First-principles data

Within r²SCAN+rVV10, AlCl3 adsorbed on fluorinated bixbyite Y2O3(111), with 9.3 F per nm² (coverage 0.52 per nm², intact) (remark: one of several forms of this termination) is found to have a net Bader charge of the adsorbate of 0.01 e and an adsorption-induced vacuum level shift of 0.67 eV.
Within RPBE, $\mathrm{Y_{i}}$ in yttrium monosilicide (YSi) (space group No. 63) (remark: the same calculation in r2SCAN missed its lab check on diffusion in compounds) is found to have a migration energy along a of 0.62 eV, a Q$_{a}$ (E$_{f}$ + E$_{m}$), stoichiometric crystal at 300 °C of 7.04 eV, an E$_{m}$ along b of 1.25 eV, a Q$_{b}$ (formation plus migration), stoichiometric composition at 300 °C of 7.68 eV, a migration energy E$_{m}$ (∥ c) of 1.11 eV and an E$_{a}$ of diffusion along [001], formation energy included, stoichiometric material at 300 °C of 7.53 eV.
Within r2SCAN, an O atom (bonded to 3 In and 1 Zn at 2.01 to 2.21 Å) in a-In–Ga–Zn–O with cation ratio In:Ga:Zn = 2:1:1 (defect-free, melt-quenched sample 7) (remark: such values missed their lab check; a learned potential made the glass) is found to have a ¹⁷O quadrupole coupling C_Q (eQV_zz/h) of -1.50 MHz and an EFG tensor asymmetry of 0.12.
An ordered monolayer of the carboxylic acid C7H6O2 (R-COOH → RCOO* + ½ H2, R = phenyl) on clean Cu(100) was studied in BEEF-vdW on rev-vdW-DF2 geometries (remark: not checked against measurements; a small difference, which magnifies errors), where its grafting energy per additional molecule between grafting densities of 3.94 and 4.51 nm⁻² (negative = favourable) equals -1.2 eV and its grafting energy per additional molecule between grafting densities of 4.51 and 5.26 nm⁻² (negative = favourable) equals 0.3 eV.
Within r²SCAN ΔSCF on r²SCAN+rVV10 geometries, an O atom (in C7H12NOZr; bonded to H and Zr, and to Zr of the surface) of the adsorbed product of the step O-Zr(C5H5)(NMe2)2* + H2O → O-Zr(C5H5)(NMe2)(OH)* + HNMe2 (earlier: ZrCp(NMe2)3 binds at O-H and loses NMe2 as HNMe2) on hydroxylated m-ZrO$_{2}$($\bar{1}$11) slab with 4.5 bridge-bonded OH per nm² of surface (coverage = 0.75/nm2) (remark: not checked against measurements; the product may have lower forms) is found to have a ΔE$_{B}$(O 1s) relative to O bound to 2 H in H$_{2}$O(g) of -3.24 eV, a ΔBE_initial(O 1s) vs. O bonded to 2 H in H$_{2}$O(g) of 0.17 eV and a final-state component ΔE$_{final}$ of the O 1s shift from O bonded to 2 H in H$_{2}$O gas of -3.41 eV.
Within r²SCAN+rVV10, perovskite CaTiO$_{3}$:La,Al (2 La_Ca + 2 Al_Ti per 8 f.u.) (one SQS realization, zero-stress geometry, s.g. P1, a ≤ b ≤ c in pseudocubic notation) (remark: this method missed its lab check; the perovskite cell's tilts and polarity may come from its cation order; the cell is polar, so this may be a frozen ferroelectric's response) is found to have an ω$_{soft}$ (E ∥ a) of 92 cm-1, a b-axis soft-mode frequency of 92 cm-1, a soft-mode wavenumber along c of 55 cm-1, a proportion of the ionic dielectric response along a arising from the soft phonon of 0.17, a fraction of the b-axis ionic permittivity due to the soft mode of 0.15 and a soft-mode share of the c-axis lattice permittivity of 0.11.
the gas-phase reaction [GaPh3]2 → 2 GaPh3 was studied in PBE0-D3(BJ) (remark: not checked against measurements; the dimer is a loose pair), where its reaction enthalpy for dissociation at 298 K equals 66.7 kJ/mol and its reaction entropy at 298 K and 1 bar equals 210 J/(mol K).
Within LAK ΔSCF on r²SCAN geometries, an O atom (neighbours Ga at 1.85 Å (which has 4 O), Zn at 2.05 Å (5 O), In at 2.19 Å (4 O), In at 2.39 Å (6 O); 2.62 Å from the defect) at interstitial H (charge -1; as H on metal; nearest metals In at 1.8 Å, Zn at 2.0 Å, In at 2.8 Å, Ga at 2.9 Å and Zn at 3.2 Å) in a-In–Ga–Zn–O with cation ratio In:Ga:Zn = 1:3:2 (remark: not checked against measurements; a learned potential made the glass; usually not the lowest form at this charge; without the cell's charged background, about 0.2 eV higher per unit of positive charge) is found to have a ΔE$_{B}$(O 1s) with respect to the pristine-film O average of -0.45 eV.
Within RPBE, the Σ25 (430)[001] symmetric tilt grain boundary in fluorite CoSi2 (remark: not checked against measurements; may include another fault beside the boundary; a lower structure may exist; may depend on the cell's size) is found to have an interfacial work of separation of 2.37 J/m².
Within r²SCAN+rVV10, initially bare wurtzite ZnO(10$\bar{1}$0) with 6.0 × 10¹⁴ O cm⁻² each replaced by 2 Cl (1.34 nm² surface cell) (remark: from a provisional projection) is found to have an avg. ICOHP (Zn–O back bonds, intact), before modification, surface Zn binding 1 added Cl of -2.23 eV and an avg. ICOHP (Zn–O back bonds, intact), after modification, surface Zn bound to 1 added Cl of -1.99 eV.
polar orthorhombic (Pca21) HfO$_{2}$ with 75% Zr on the cation sites, the dopants filling adjacent cation planes in turn, normal to the b axis (unstressed, Zr$_{24}$Hf$_{8}$O$_{64}$ simulation cell, uniform polarization switching through a tetragonal intermediate structure) was studied in r²SCAN+rVV10, where its anion switching displacement relative to the cations (mean) equals 0.575 angstrom and its Z* of an anion averaged over its travel equals -1.96 e.
the gas-phase EI fragmentation MgBr(OH) + e⁻ → [Mg(OH)]⁺ + Br + 2e⁻ was studied in CCSD(T)//ωB97X-D3(BJ) (remark: not checked against measurements), where its E$_{th}$ (thermochemical, 0 K) equals 11.56 eV.
Within r²SCAN+rVV10, polar orthorhombic ZrO$_{2}$ (space group 29) with cation-site Y at 6.25% and compensating O vacancies on 1.56% of the O sublattice (single-domain (111) epitaxial film at +2% in-plane biaxial strain, single Zr$_{30}$Y$_{2}$O$_{63}$ SQS, 1 ∥ long axis, 3 ∥ polarization defined relative to the fluorite phase) (remark: not checked against measurements) is found to have an elastic constant C$_{44}$ of 74 GPa, an elastic constant C$_{55}$ of 53 GPa and an elastic constant C$_{66}$ of 89 GPa.
An O atom (bonded to 1 In, 1 Ga and 1 Zn at 1.80 to 2.11 Å) in a-InGaZnO$_{4}$ (cooling rate 270 K/ps) (defect-free, melt-quenched sample 7) was studied in r²SCAN with semicore states (remark: such values missed their lab check; a learned potential made the glass), where its ¹⁷O quadrupole coupling C_Q (eQV_zz/h) equals 3.76 MHz.
Within B2GP-PLYP-D3(BJ)//ωB97X-D3(BJ), gaseous TeCl(NMe2) (name: chloro(dimethylamido)tellurium) (remark: not checked against measurements) is found to have an ionization energy without geometry relaxation of 8.23 eV, an adiabatic ionization energy of 7.81 eV, an electron affinity (vertical) of 0.18 eV, an EA_adiab of 1.51 eV and a vertical detachment energy (VDE) of the anion of 2.86 eV.
Within PBE0-D3(BJ)//ωB97X-D3(BJ), the dissociation of gaseous Ti(NH$_{3}$) into Ti and NH$_{3}$ (remark: not checked against measurements; a ground state's spin is unsure) is found to have a bond cleavage energy at 0 K of 0.79 eV.
The model's 4 W atoms bonded to eight W and one O in the electrode in a stack of amorphous HfO$_{2}$ sandwiched between two W(110) electrodes was studied in PBEsol on r²SCAN geometries (remark: atoms' shifts narrowly missed their lab check; one small model of the interface; the stack has a lower, rebuilt form), where its mean ΔE$_{B}$(W 4f) (initial state, relative to the electrode-interior mean) equals 0.18 eV, its W 4f ΔBE (initial state, min) vs. the electrode-interior average equals 0.04 eV and its highest W 4f binding energy shift without final-state screening, with zero at the mean line in the electrode interior equals 0.36 eV.
Within r2SCAN, an O atom (bonded to 4 Zn; 3.46 Å from the defect) at interstitial H (charge -1; as H on metal; nearest metals Zn at 1.6 Å, Zn at 1.9 Å, In at 2.7 Å, Zn at 2.9 Å and Zn at 2.9 Å) in amorphous In-Zn oxide (In:Zn = 1:3) (remark: such values missed their lab check; a learned potential made the glass; usually not the lowest form at this charge; includes a lasting rearrangement of the glass) is found to have a ¹⁷O quadrupole coupling C_Q (eQV_zz/h) of -1.45 MHz and an EFG tensor asymmetry of 0.34.
Within r2SCAN, $\mathrm{Cr_{Al}}$ in wurtzite aluminum nitride (space group No. 186) (ground-state configuration in each charge state) (remark: not checked against measurements) is found to have a minimum principal component of the elastic dipole tensor, charge state -1, Fermi level at the valence band maximum (positive for expansion) of -1.0 eV, an elastic dipole tensor, middle principal component, q = -1, E$_{F}$ at VBM, positive if the defect expands the lattice of 12.3 eV and a maximum eigenvalue of the elastic dipole tensor P$_{ij}$ for q = -1 and E$_{F}$ = E$_{VBM}$ (positive = expansive) of 12.3 eV.
Within r²SCAN + Landauer transport, C at a (10$\bar{1}$3)[1$\bar{2}$10] STGB in hcp Ru (interstitial, 2.25 solute atoms/nm²) (remark: this method missed its lab check on pure metals' clean boundaries; may not be converged) is found to have an added area-specific resistance vs. the undoped boundary of 0.025 fΩ m², a RA of 0.343 fΩ m², a mean electron reflectivity of 37.6 % and an area-normalised Landauer conductance, G/A of 1.096 ×10¹⁵ S/m².
the gas-phase EI fragmentation LuBr$_{2}$ + e⁻ → [LuBr]⁺ + Br + 2e⁻ was studied in CCSD(T)//ωB97X-D3(BJ) (remark: not checked against measurements), where its E$_{th}$ (thermochemical, 0 K) equals 10.81 eV.
the reaction CHC* → CH* + C* on Si-terminated PtSi(011) (axes b < a < c) was studied in harmonic transition-state theory on optB88-vdW//rev-vdW-DF2 (remark: the same calculation in rev-vdW-DF2 missed its lab check on barriers; the surface itself rearranges; only an estimate, as no saddle converged), where its base-10 logarithm of the forward reaction rate constant in s⁻¹ at 200 °C equals -15.5, its base-10 logarithm of the forward reaction rate constant in s⁻¹ at 300 °C equals -10.9, its base-10 logarithm of the forward reaction rate constant in s⁻¹ at 400 °C equals -7.6 and its common logarithm of the rate constant of the back reaction in s⁻¹ per site, at 300 °C and unit coverages equals 7.9.
one carbon atom incorporated on the titanium sublattice of Al$_{3}$Ti at 4.0 Å below the aluminum-terminated (110) face (C does not stay on-site when relaxed) was studied in r²SCAN+rVV10 on rescaled rev-vdW-DF2 geometries (remark: the same calculation in rev-vdW-DF2 missed its lab check on pure metals), where its substitution energy E$_{subst}$ with CH$_{4}$ gas minus 2 H$_{2}$ as the C source and solid Ti as the Ti sink equals 4.62 eV.
the pre-reactive complex for the protonolysis reaction TaBr$_{5}$ + N$_{2}$H$_{4}$ → Ta(NH$_{2}$NH)Br$_{4}$ + HBr in the gas phase (S = 0) was studied in ωB97X-D3(BJ), where its H–Br distance (bond formed in the reaction) equals 2.68 angstrom and its H-Br MBO (bond formed on reaction) equals 0.02.